Calculated properties

We ran PBEsol+D3(BJ) on a neutral Sr vacancy (site 1 of 2) in NaSr2LaS4 [P2/m] (32-atom cell, from the pure elements) (remark: doubtful: it includes the strain energy of another functional's geometry) and found that its defect formation energy is 7.8 eV.
When the (100) facet of BaMg2Si2 [I4/mmm] (film 6.9 angstroms in thickness) is calculated with vdW-DF-cx, the work function Φ is 2.9 eV.